{"compound": "Ti₃PbB", "space_group": "Pm3̄m, No. 221", "system": "using the Ti₃GaB cell parameters", "method": "DFT-LDA", "net magnetic moment μ [μB per atom]": 0.00}